Calculated properties

Formula & Case & Method & Remark & Result \\
\hline
amorphous InGaZnO4 of low density (4.75 g/cm³) & Zn atom (bonded to 4 O; 3.67 Å from the defect) at interstitial H (charge +1; as a hydroxyl; nearest metals In at 2.6 Å, In at 2.6 Å, Zn at 3.7 Å, Zn at 3.7 Å and Zn at 3.8 Å) & LAK on r²SCAN geometries & such values missed their lab check; a learned potential made the glass & quadrupole coupling C_Q of ⁶⁷Zn -16.3 MHz \\
monoclinic P21/c ZrO2 co-doped with Ga (6.25%) and Nb (6.25%) on the cation sublattice & stress-free, one quasi-random Zr28Ga2Nb2O64 cell & HSE06 & not checked against measurements & calculated band gap (counting any defect levels) 4.76 eV \\
AlN(10-10), with one OH on each top Al and one H on each top N, after replacing 4.3 OH per nm² by Cl & 0.93 nm² cell & RPBE//r²SCAN+rVV10 & the starting surface has a lower form & shift of the vacuum level from the unmodified surface (against the potential deep in the slab) 1.10 eV \\
clean RuAl(110) surface & Ru atom (bonded to 7 C, and to 2 Al and 2 Ru of the surface) of intact adsorbed Ru(EtCp)2, coverage 1.00 per nm² & r²SCAN ΔSCF on r²SCAN+rVV10 geometries & not checked against measurements; partly dissociated, with a bond stretched by over 18%; at best metastable, as a reacted form is lower; less sure for a transition metal in a compound & core-level Ru 3d5/2 binding-energy shift (relative to Ru bonded to 10 C in gaseous Ru(EtCp)2, after adding the adsorbate-free surface's work function) -1.06 eV; initial-state part of the Ru 3d5/2 shift (relative to Ru bonded to 10 C in gaseous Ru(EtCp)2, after adding the adsorbate-free surface's work function) 1.80 eV; final-state (screening) part of the Ru 3d5/2 shift (relative to Ru bonded to 10 C in gaseous Ru(EtCp)2, after adding the adsorbate-free surface's work function) -2.86 eV \\
amorphous In-Ga-Zn oxide (In:Ga:Zn = 3:1:2) & Zn atom (bonded to 4 O at 1.89 to 2.08 Å), defect-free, quenched sample 2 & HSE06 on r²SCAN geometries & such values missed their lab check; a learned potential made the glass & quadrupole coupling C_Q of ⁶⁷Zn -24.3 MHz \\
splitting of adsorbed Ta(NH3)Cl into adsorbed Ta(NH2)Cl and one hydrogen adatom on the nitrogen-terminated (10-11) plane of epsilon-phase TaN & - & r²SCAN+rVV10//rev-vdW-DF2 & the same calculation in rev-vdW-DF2 missed its lab check & activation barrier from the adsorbed reactant 0.55 eV \\
zinc blende gallium monoarsenide & substitutional In impurity at the Ga site & r2SCAN & - & Bader charge of the In atom (defect charge 0) 0.82 e \\
the aqueous oxidation of the Ge-S bond of GeH2(OH)-SGeH3 (a cluster model of GeS2) by Br2 & 3 further explicit waters, etchant at 1 mol/L, multistep oxidation & ωB97M-V/SMD//B3LYP-D4 & this method missed its lab check; the vibrations don't confirm a saddle & electronic energy of the second transition state relative to the separated reactants (Ge-O forms and Ge-S breaks) -33.5 kJ/mol \\